compound & space group & functional & remark & density of states within about 0.2 eV of the Fermi level [states/eV per atom] \\
\hline
TlAs & P4/nmm & rev-vdW-DF2 & doubtful & 0.409 \\